monoclinic HfV2Se6 (hafnium vanadium selenide) (C2/m) was studied in hybrid DFT (HSE06), where its calculated bandgap energy equals 0.00 eV.